Al_W-V_S defect pair in a free-standing 2H-WS₂ monolayer by rev-vdW-DF2 (remark: such values missed their lab check) → double acceptor level (−2/−1) above Ev 2.23 eV, double acceptor level (−2/−1) below Ec -0.36 eV, Fermi-level position of the -1/-2 charge-state transition, with the vacuum level as zero -3.70 eV
rutile GeO₂ in P4₂/mnm, W atom occupying a Ge lattice site (W_{Ge}), total magnetic moment 1 μB for q = +1 and 2 μB for q = 0 by r2SCAN (remark: one charge would lose its carrier to a band; this method missed its lab check) → donor level (0/+1) above Ev 2.61 eV, donor level (0/+1) below Ec -0.11 eV
ceria (CeO2) in Fm-3m, Ca on Ce's site by HSE06 (remark: r2SCAN misplaces the host's 4f levels; the host's gap may be too narrow) → double donor level (+1/+2) above Ev 0.39 eV, double donor level (+1/+2) below Ec 3.24 eV, transition level (−2/+1) above Ev 1.30 eV, transition level (−2/+1) below Ec 2.32 eV
3C-GaP, Pt in an interstitial position (Ptᵢ) by G0W0@r2SCAN + r2SCAN relaxation energies (remark: a lower state may be missing; spin-orbit coupling matters here, and is left out; less sure for a partly filled d or f shell; not converged with the cell's size; not checked against measurements) → donor level (0/+1) above Ev 0.41 eV
MgAl₂O₄ spinel in Fd-3m, Fe in an interstitial position (Feᵢ) by DD-RSH-CAM (remark: a lower state may be missing; less sure for a partly filled d or f shell; a charge may not be stable; the carriers may be the host's own; the host's gap may be too wide; this method missed its lab check) → transition level (+3/+4) above Ev 0.23 eV, transition level (+3/+4) below Ec 9.00 eV
wurtzite ZnO in P6₃mc, Ag–vacancy defect pair (Ag_{Zn}–V_{O}), ground-state configuration in each charge state by DD-r2SCAN (remark: not checked against measurements) → double donor level (+1/+2) above Ev 0.58 eV, d(ET − EV)/dp, +2/+1 level -32 meV/GPa, pressure dependence of the (+2/+1) level depth below EC, d(EC − ET)/dP 48 meV/GPa
Al4Sb3As in P-43m, S on Sb's site, an ordered alloy by HSE06 + a hydrogenic model with r2SCAN's band mass (remark: spin-orbit coupling matters here, and is left out; this method missed its lab check) → donor level (0/+1) above Ev 1.40 eV, donor level (0/+1) below Ec 0.02 eV
alpha-Al2O3 in R-3c, N on O's site next to Y on Al's site, in its lowest form at each charge by DD-r2SCAN (remark: its two charges lie on unlike sites or axes; not checked against measurements) → donor level (0/+1) above Ev 2.59 eV, d(ET − EV)/dp, +1/0 level 0 meV/GPa, pressure dependence of the (+1/0) level depth below EC, d(EC − ET)/dP 50 meV/GPa
wurtzite AlN in P6₃mc, Os atom occupying an Al lattice site (Os_{Al}), total magnetic moment 2 μB for q = -1 and 3 μB for q = -2 by DD-r2SCAN → double acceptor level (−2/−1) above Ev 4.94 eV, double acceptor level (−2/−1) below Ec 1.70 eV
α-CaF₂, Bi atom occupying a Ca lattice site (Bi_{Ca}) by HSE06 (remark: spin-orbit coupling matters here, and is left out; the carriers may be the host's own; a charge may not be stable; the host's gap may be too narrow) → triple donor level (+2/+3) above Ev 0.74 eV, triple donor level (+2/+3) below Ec 8.70 eV, double donor level (+1/+2) above Ev 1.19 eV, double donor level (+1/+2) below Ec 8.26 eV
tetragonal perovskite BaTiO₃, Nb atom occupying a Ba lattice site (Nb_{Ba}) by r2SCAN with HSE06 band edges + a polaron self-interaction correction (remark: the perfect host is probably unstable at 0 K; less sure for a partly filled d or f shell; the host's gap is unsure) → triple donor level (+2/+3) above Ev 2.44 eV, triple donor level (+2/+3) below Ec 0.87 eV
zircon (ZrSiO₄), Re atom occupying a Si lattice site (Re_{Si}) by DD-RSH-CAM (remark: spin-orbit coupling matters here, and is left out; less sure for a partly filled d or f shell) → triple donor level (+2/+3) above Ev 2.34 eV, triple donor level (+2/+3) below Ec 5.65 eV, double donor level (+1/+2) above Ev 3.11 eV, double donor level (+1/+2) below Ec 4.89 eV, donor level (0/+1) above Ev 4.49 eV, donor level (0/+1) below Ec 3.51 eV
ordered Mg₀.₇₅Cd₀.₂₅Te in P-43m, C atom occupying a Mg lattice site (C_{Mg}), ordered phase of the alloy by G0W0@r2SCAN + r2SCAN+rVV10 relaxation energies (remark: spin-orbit coupling matters here, and is left out; a charge may not be stable; the host's gap may be too narrow; not converged with the cell's size; not checked against measurements) → acceptor level (−1/0) above Ev 2.69 eV, double acceptor level (−2/−1) above Ev 2.69 eV
interstitial metal atom, Ag, in a-SiN:H with hydrogen concentration of 20 at.%, lowest-energy site per supercell, averaged over supercells by r2SCAN (remark: not checked against measurements; the glass is a bond-switching model; the guest binds to a flaw of the glass in some cells) → transition level (−1/+1) above Ev 2.23 eV
α-quartz SiO₂, Zr–Li defect pair (Zr_{Si}–Liᵢ), total magnetic moment 0 μB for q = +1 and 1 μB for q = 0 by HSE06 → donor level (0/+1) above Ev 6.16 eV, donor level (0/+1) below Ec 1.66 eV
monoclinic Ga₂O₃, As atom occupying a Ga lattice site (As_{Ga}), Ga sublattice position coordinated by 4 O atoms, mean separation 1.84 Å, total spin magnetization 0 μB (charge state +2), 1 μB (charge state +1) by HSE06 (remark: one charge is never the lowest (negative U)) → double donor level (+1/+2) above Ev 3.62 eV, double donor level (+1/+2) below Ec 0.59 eV
ordered In₀.₂₅Al₀.₇₅P in P-43m, Na in an interstitial position (Naᵢ), ordered phase of the alloy by r2SCAN with HSE06 band edges + a hydrogenic model with r2SCAN's band mass (remark: a lower state may be missing; the host's gap may be too narrow) → donor level (0/+1) above Ev 2.32 eV, donor level (0/+1) below Ec 0.08 eV
ordered Ga₀.₂₅Al₀.₇₅P in P-43m, Ni atom occupying an Al lattice site (Ni_{Al}), ordered phase of the alloy by HSE06 (remark: less sure for a partly filled d or f shell; a charge may not be stable; this method missed its lab check) → double acceptor level (−2/−1) above Ev 2.12 eV, double acceptor level (−2/−1) below Ec 0.18 eV
4H-SiC in P6₃mc, C–vacancy defect pair (C_{Si}–V_{Si}), ground-state configuration in each charge state by HSE06 (remark: the spin is unsure; its two charges lie on unlike sites or axes; not checked against measurements) → acceptor level (−1/0) above Ev 1.45 eV, d(ET − EV)/dp, 0/-1 level -2 meV/GPa, pressure dependence of the (0/-1) level depth below EC, d(EC − ET)/dP 4 meV/GPa
monoclinic ZrO₂, Al–N defect pair (Al_{Zr}–N_{O}), ground-state configuration in each charge state by DD-r2SCAN (remark: not checked against measurements) → triple donor level (+2/+3) above Ev 2.06 eV, d(ET − EV)/dp, +3/+2 level -10 meV/GPa, pressure dependence of the (+3/+2) level depth below EC, d(EC − ET)/dP 12 meV/GPa
Ag atom inserted into amorphous La₂O₃, lowest-energy site per supercell, averaged over supercells by HSE06 on r2SCAN geometries (remark: not checked against measurements; a learned potential made the glass) → transition level (−1/+1) above Ev 2.90 eV
additional tin atom in an amorphous Si-rich SiN:H matrix with 13 atomic percent hydrogen, lowest-energy site per supercell, averaged over supercells by PBEsol on r2SCAN geometries (remark: not checked against measurements; the glass is a bond-switching model; charge or spin leaves the guest in some cells; a charge between them is left out, as it didn't stay on the guest; inside a band) → transition level (+2/+4) above Ev -0.74 eV
ordered Hf₀.₅Zr₀.₅O₂ in Pc, Ta atom occupying a Hf lattice site (Ta_{Hf}), total magnetic moment 0 μB for q = -3 and 1 μB for q = -4 by DD-r2SCAN (remark: the host itself traps this carrier about as well) → transition level (−4/−3) above Ev 5.81 eV, transition level (−4/−3) below Ec 0.52 eV
2H-MoTe₂ in P6₃/mmc, Er atom occupying a Mo lattice site (Er_{Mo}) by HSE06 (remark: the carriers may be the host's own; not checked against measurements; 4f levels left out) → acceptor level (−1/0) above Ev 0.40 eV, acceptor level (−1/0) below Ec 0.81 eV, double acceptor level (−2/−1) above Ev 0.74 eV, double acceptor level (−2/−1) below Ec 0.47 eV